Task: estimate the rev-vdW-DF2 result for GeSb2STe3 (R3m).
Answer: mean atomic volume 29.2 Å3/atom